First-principles data

cubic Laves phase Ir2Sr was studied in DFT (r2SCAN), where its mean Sr on-site force constant equals 114 N/m and its mean Ir on-site force constant equals 121 N/m.